Simulation summary

With PBEsol on HSE06 geometries, we obtain for Ru_Hf in baddeleyite-type HfO2 (q = 0, S = 1, approximate C1 symmetry) a total spin population on the Hf atoms of 0.04 electrons, a total spin population on the O atoms of 0.54 electrons and a total spin population on the Ru atoms of 1.43 electrons. Calculations on the (V_O–V_Si) defect complex in HfO4Si [I41/amd] (-1 charge state, S = 1/2, symmetry close to C1) with PBEsol on HSE06 geometries (remark: this charge is never the stable one) yield a total spin population on the Hf atoms of 0.00 electrons, a total spin population on the O atoms of 0.99 electrons and a total spin population on the Si atoms of 0.01 electrons. Calculations on La on Hf's site in HfZrO4 [Pc] (polar orthorhombic phase, Hf and Zr in alternate (001) planes, charge 0, spin 1/2, about C1 symmetry) with PBEsol on HSE06 geometries (remark: a lower, rearranged state exists; the defect's images may have set the spin's place) yield a total spin population on the Hf atoms of -0.02 electrons, a total spin population on the La atoms of 0.01 electrons, a total spin population on the O atoms of 1.02 electrons and a total spin population on the Zr atoms of -0.01 electrons.